zinc-blende SiGe (F-43m), neutral antisite silicon on the germanium sublattice (Si_Ge), 54-atom cell
functional: r²SCAN
mean outward relaxation of the nearest neighbours around the defect: -0.032 Å
largest displacement magnitude among host-lattice atoms: 0.032 Å

hexagonal MoSi2, neutral molybdenum monovacancy (V_Mo), 27-atom cell
functional: r²SCAN
mean outward relaxation of the nearest neighbours around the defect: -0.051 Å
largest displacement magnitude among host-lattice atoms: 0.113 Å

W2TaSi6 (C2/m), neutral tungsten monovacancy (V_W), 27-atom cell
functional: r²SCAN
mean outward relaxation of the nearest neighbours around the defect: -0.062 Å
largest displacement magnitude among host-lattice atoms: 0.109 Å

ZnHgSeTe (P2), neutral tellurium monovacancy (V_Te) (next to 1 Hg and 3 Zn), 24-atom cell
functional: GGA-PBEsol
mean outward relaxation of the nearest neighbours around the defect: 0.386 Å
largest displacement magnitude among host-lattice atoms: 1.476 Å

ZrHfO4 (P21/m), neutral hafnium monovacancy (V_Hf), 24-atom cell
functional: GGA-PBEsol
mean outward relaxation of the nearest neighbours around the defect: 0.104 Å
largest displacement magnitude among host-lattice atoms: 1.711 Å

Al3GaO6 (R3), neutral oxygen monovacancy (V_O) (site 2 of 2), 40-atom cell
functional: GGA-PBEsol
mean outward relaxation of the nearest neighbours around the defect: -0.032 Å
largest displacement magnitude among host-lattice atoms: 0.151 Å

TiCu6Al (Pmm2), neutral Al-on-Ti antisite, 32-atom cell
functional: GGA-PBEsol
mean outward relaxation of the nearest neighbours around the defect: -0.023 Å
largest displacement magnitude among host-lattice atoms: 0.049 Å

SiGe7 (Cmm2), neutral antisite silicon on the germanium sublattice (Si_Ge) (site 2 of 4), under -1% of biaxial strain in the (110) plane, 32-atom cell
functional: GGA-PBEsol
mean outward relaxation of the nearest neighbours around the defect: -0.040 Å
largest displacement magnitude among host-lattice atoms: 0.041 Å

Mo3ReTe8 (Pmm2), neutral Mo-on-Te antisite (site 4 of 4), 24-atom cell
functional: r²SCAN+rVV10
mean outward relaxation of the nearest neighbours around the defect: -0.159 Å
largest displacement magnitude among host-lattice atoms: 0.204 Å

MoWN2 (P3m1), neutral tungsten monovacancy (V_W) (site 2 of 2), 32-atom cell
functional: GGA-PBEsol
mean outward relaxation of the nearest neighbours around the defect: -0.006 Å
largest displacement magnitude among host-lattice atoms: 0.112 Å

SnSi3 (P3m1), neutral tin monovacancy (V_Sn), 36-atom cell
functional: r²SCAN
mean outward relaxation of the nearest neighbours around the defect: -0.478 Å
largest displacement magnitude among host-lattice atoms: 0.659 Å

CoNiSi4 (R-3m), neutral Co vacancy, 24-atom cell
functional: r²SCAN
mean outward relaxation of the nearest neighbours around the defect: -0.036 Å
largest displacement magnitude among host-lattice atoms: 0.112 Å